formula  symmetry  case  functional  remark  result
ILaN$_2$Zr  P2$_1$/m  at 2 GPa  SevenNet-0+D3(BJ) (machine-learned potential)  doubtful: it relaxed to a cell whose proportions differ from the given one's by over 8%  volume 21.0 Å3/atom
TaCu2Al  P4/mmm  -  r2SCAN  -  E$_{form}$ -0.04 eV/atom
aluminium tetraoxycarbide  Cmc2$_1$  -  LDA  -  calculated band gap E$_g$ 3.85 eV
NbRu$_7$  P$\bar{6}$m2  -  r²SCAN+D3(BJ)  -  volume 13.9 Å3/atom